{"formula": "hafnium diselenide", "sg": "R-3m", "case": "two-dimensional structure, 2 layers", "xc": "HSE06+D3", "mean nearest-neighbor separation [Å]": 2.662, "vertical height h between the lowest and highest atoms [Å]": 9.649, "mean interlayer distance [Å]": 6.534}
{"formula": "dicobalt nitride", "case": "(100) surface slab, about 8 Å thick, with Zn for the outermost Co", "xc": "GGA-PBEsol", "mean nearest-neighbor separation [Å]": 1.913, "vertical height h between the lowest and highest atoms [Å]": 8.063, "dNN between a substituted site and the rest of the film [Å]": 2.174}
{"formula": "Ti5Co4Cu", "sg": "P4/mmm", "case": "(110) surface, 8.3 Å film", "xc": "r²SCAN", "remark": "doubtful", "mean nearest-neighbor separation [Å]": 2.488, "film thickness t from the outermost nuclear positions [Å]": 6.537, "smallest interatomic separation [Å]": 2.387}
{"formula": "Y3CoTe(110) slab", "sg": "P2_1/m", "case": "13.8 Å film", "xc": "GGA-PBEsol", "mean nearest-neighbor separation [Å]": 2.739, "film thickness t from the outermost nuclear positions [Å]": 13.14, "smallest interatomic separation [Å]": 2.338}
{"formula": "Ti4CuBi2", "sg": "I4/mcm", "case": "(100) surface, 10.5 Å film", "xc": "r²SCAN", "mean nearest-neighbor separation [Å]": 2.642, "film thickness t from the outermost nuclear positions [Å]": 9.252, "smallest interatomic separation [Å]": 2.411}
{"formula": "TaCo(110) slab", "sg": "Cmcm", "case": "4.2 Å film", "xc": "r²SCAN", "mean nearest-neighbor separation [Å]": 2.447, "film thickness t from the outermost nuclear positions [Å]": 2.531, "smallest interatomic separation [Å]": 2.384}
{"formula": "KTlCu2Cl4(010) slab", "sg": "I222", "case": "11.0 Å film", "xc": "r²SCAN", "mean nearest-neighbor separation [Å]": 2.380, "film thickness t from the outermost nuclear positions [Å]": 10.39, "smallest interatomic separation [Å]": 2.111}
{"formula": "Ti7Co6(10-11) slab", "sg": "R-3m", "case": "12.5 Å film", "xc": "r²SCAN", "mean nearest-neighbor separation [Å]": 2.423, "film thickness t from the outermost nuclear positions [Å]": 11.79, "smallest interatomic separation [Å]": 2.352}
{"formula": "Fe2NiB", "sg": "Pnma", "case": "(100) surface, 7.9 Å film", "xc": "GGA-PBEsol", "mean nearest-neighbor separation [Å]": 2.031, "film thickness t from the outermost nuclear positions [Å]": 7.124, "smallest interatomic separation [Å]": 1.997}
{"formula": "Nb8Ni(100) slab", "sg": "I4/mmm", "case": "14.3 Å film", "xc": "r²SCAN", "mean nearest-neighbor separation [Å]": 2.687, "film thickness t from the outermost nuclear positions [Å]": 12.58, "smallest interatomic separation [Å]": 2.355}
{"formula": "TiNbSe", "sg": "P4/nmm", "case": "two-dimensional structure, 2 layers", "xc": "r2SCAN+D3(BJ)", "mean nearest-neighbor separation [Å]": 2.649, "vertical height h between the lowest and highest atoms [Å]": 16.82, "mean interlayer distance [Å]": 9.770}
{"formula": "FrLuS2(11-20) slab", "sg": "R-3m", "case": "6.0 Å film", "xc": "HSE", "mean nearest-neighbor separation [Å]": 2.852, "film thickness t from the outermost nuclear positions [Å]": 5.234, "smallest interatomic separation [Å]": 2.537}